Nb₂SeS in Pmm2 (1 + 1 superlattice) was studied in SOGGA, where its V/N equals 16.1 Å3/atom.

Os₈AlGa in P4/m (1 + 1 superlattice) was studied in optPBE-vdW, where its E_form equals 0.14 eV per atom.

CsGdSeS in P2/c (2 + 2 superlattice) was studied in hybrid DFT (HSE06), where its maximum atom-resolved spin moment equals 7.020 μ_B.

Within hybrid DFT (HSE06), MnCoFe₆Pd₂Ni₂ in Pm (2 + 2 superlattice) is found to have a total magnetic moment per atom of 2.17 μ_B/atom.

Within DFT (PBEsol), CeAgOS in P4/nmm is found to have a total magnetic moment per atom of 0.25 μ_B/atom.

AgCuAuI₄ in I4̄ was studied in DFT (PBEsol), where its E_form equals -0.27 eV per atom.

Within DFT (PBEsol), Ag3Pt in Pm-3m is found to have a calculated bandgap of 0.00 eV.

AuAg₂S₂ in I4/mmm was studied in MS0, where its E_form equals 0.01 eV per atom.

Within vdW-DF-cx, TaRu₂In in Fm3̄m is found to have a density of states N(E) averaged over approximately EF ± 0.4 eV of 0.282 states/eV per atom.

SrRhNiBi2 in P4/nmm was studied in SevenNet-l3i5 (machine-learned potential), where its largest normal-mode wavenumber at the simulation cell's Brillouin-zone center equals 160.5 1/cm.

Within DFT (r2SCAN), Ta₂NiIrP₂ in Pmn2₁ (2 + 2 superlattice) is found to have a density of states N(E) averaged over approximately EF ± 0.4 eV of 0.495 states/eV per atom.

Within BEEF-vdW, a freestanding sheet of Mn₂Ga₂Se₅ (two layers, parallel, Se over a deeper Se) is found to have a density of states N(E) averaged over approximately EF ± 0.2 eV of 0.205 states/eV per atom and a maximum atom-resolved spin moment of 4.292 μ_B.